DFT results

1. BaAl2ZrO6 (P21/m), at 3 GPa: rev-vdW-DF2 volume 13.7 Å³/atom
2. Ge9Si7 (P3m1), +1.5% biaxial strain in the (10-10) plane: Tersoff (force field) energy relative to the unstrained cell 5.325 meV/atom, mean in-plane stress, positive in tension 2.608 GPa
3. WS2, sheet, +2% biaxial strain in its plane: PET-MAD-S 1.6 (machine-learned potential) energy relative to the unstrained cell 14.78 meV/atom, mean in-plane stress, positive in tension 3.889 N/m
4. Ge5Si3 (Pmm2), +1.5% uniaxial strain along [100]: TPSS calculated smallest direct gap 0.499 eV